When W4LaNa5O16 (I41/a) is calculated with r2SCAN, the calculated direct band gap with SOC is 5.20 eV.